DFT (r2SCAN) run on ZrNiSi2 (Cmcm, no. 63), (001)-oriented surface, t_film = 7.6 Å finished: calculated band gap = 0.00 eV